Q: What does transition-state theory on r2SCAN+rVV10 (no better than guessing on published processes) give for the initial uptake of tricarbonyl(trimethylenemethane)ruthenium after the inhibitor methanethiol (100 Pa; a full layer wherever it stays) on bare TiN(100) versus amorphous Si3N4 with 4.3 NH2 and 4.3 NH per nm² (precursor at 10 Pa) (remark: this method missed its lab check on sticking probabilities; first steps on ideal surfaces, not a film's selectivity; one patch of a glass that a learned potential made; the limits are for a further step that takes 1 s or no time; the slab has a lower form; this approach missed its lab check on selectivity; uptake on TiN(100) is rough)?
A: The lower bound on log₁₀(r_TiN(100)/r_Si3N4) at 150 °C is -14.3, the lower bound on log₁₀(r_TiN(100)/r_Si3N4) at 250 °C is -11.9, the lower bound on log₁₀(r_TiN(100)/r_Si3N4) at 350 °C is -10.3, the log10(r_TiN(100)/r_Si3N4) upper bound (150 °C) is -6.7, the log10(r_TiN(100)/r_Si3N4) upper bound (250 °C) is -4.0 and the log10(r_TiN(100)/r_Si3N4) upper bound (350 °C) is -3.7.